La5Sn2P2 in Cmce by r2SCAN+rVV10 → mean La Bader volume 24.8 Å3, mean Sn Bader volume 36.3 Å3, mean P Bader volume 33.2 Å3
Y6Sb2PTe3 in C2/m, No. 12 by r2SCAN+rVV10 → mean Y Bader volume 16.7 Å3, mean Sb Bader volume 40.7 Å3, mean P Bader volume 33.0 Å3, mean Te Bader volume 41.2 Å3
Na4CdU3N8 in R-3m, No. 166 by r²SCAN → mean Na Bader volume 8.9 Å3, mean Cd Bader volume 16.6 Å3, mean U Bader volume 15.6 Å3, mean N Bader volume 16.5 Å3
LaGa2Bi in P4/mmm, No. 123 by r2SCAN+rVV10 → mean La Bader volume 22.5 Å3, mean Ga Bader volume 22.8 Å3, mean Bi Bader volume 31.1 Å3
Li2Mn(AsO4)(CO3) in P21/m, No. 11 by r2SCAN+U → mean Li Bader volume 3.6 Å3, mean Mn Bader volume 8.2 Å3, mean C Bader volume 3.5 Å3, mean As Bader volume 7.5 Å3, mean O Bader volume 16.0 Å3
SrNiPdZn in R3m, No. 160 by r²SCAN → mean Sr Bader volume 20.8 Å3, mean Ni Bader volume 19.0 Å3, mean Pd Bader volume 24.6 Å3, mean Zn Bader volume 18.3 Å3
ZrNi4Ge2 in P42/mnm, No. 136 by r²SCAN → mean Zr Bader volume 13.9 Å3, mean Ni Bader volume 11.9 Å3, mean Ge Bader volume 15.3 Å3
Y3RuIn5 in P-62m, No. 189 by r²SCAN → mean Y Bader volume 17.7 Å3, mean Ru Bader volume 24.8 Å3, mean In Bader volume 27.8 Å3
Nb4ZnC2Sb in P-6m2 by r²SCAN → mean Nb Bader volume 13.8 Å3, mean Zn Bader volume 19.7 Å3, mean C Bader volume 11.7 Å3, mean Sb Bader volume 23.4 Å3
RbTmBr4 in C2/c by r2SCAN+rVV10 → mean Rb Bader volume 28.7 Å3, mean Tm Bader volume 14.6 Å3, mean Br Bader volume 40.8 Å3
Ba2AlTe4 in P21/m, No. 11 by r2SCAN+rVV10 → mean Ba Bader volume 28.5 Å3, mean Al Bader volume 8.3 Å3, mean Te Bader volume 47.4 Å3
Zr2CoP in Amm2, No. 38 by r²SCAN → mean Zr Bader volume 14.7 Å3, mean Co Bader volume 17.4 Å3, mean P Bader volume 20.5 Å3